(010)-oriented LiCs$_{2}$Sb surface [Cmcm], 17.5 Å thick film by HISS (remark: doubtful: it includes the strain energy of another functional's geometry) -> specific surface energy 0.38 J/m^2
Co2AgCu [I4/mmm], (100) surface, 3.6 Å film by optB86b-vdW+SOC (remark: doubtful: it includes the strain energy of another functional's geometry) -> specific surface energy 1.68 J/m^2